Simulation summary

ZrTa5C5 (C2/m); DFT (r2SCAN); width of the hyperbolic range of photon energy 0.00 eV; chroma C* 3; lightness L* 76; redness a* -2; yellowness b* 3; least plasma energy over polarisations 3.49 eV
Pd3Te2 (#63); DFT (r2SCAN); width of the hyperbolic range of photon energy 0.00 eV; chroma C* 14; lightness L* 80; redness a* 2; yellowness b* 14; least plasma energy over polarisations 3.50 eV
Al9Ni3Er (#155); DFT (r2SCAN); width of the hyperbolic range of photon energy 0.00 eV; chroma C* 4; lightness L* 77; redness a* 0.00; yellowness b* -4; least plasma energy over polarisations 3.22 eV
Mo2S3 (P21/m); DFT (r2SCAN); width of the hyperbolic range of photon energy 0.56 eV; chroma C* 2; lightness L* 69.8; redness a* 0.00; yellowness b* -2; least plasma energy over polarisations 0.97 eV